At the r²SCAN+rVV10 level, H-terminated Ge(100)-(2×1), one H per dimer atom, after substituting F for 3.1 H per nm² (1.28 nm² supercell) (remark: from a provisional projection) shows a baseline mean ICOHP per surviving Ge–Ge back bond, prior to modification, surface Ge that goes on to bond 1 added F of -5.08 eV and a post-modification mean ICOHP of surviving Ge-Ge back bonds at surface Ge bonded to 1 added F of -5.14 eV.